Computed values

Crystal & Space group & Functional & Mean atomic volume [Å^3/atom] \\
\hline
tetragonal CaHfAu$_2$Sn$_4$ & P4/mmm & rev-vdW-DF2 & 23.4 \\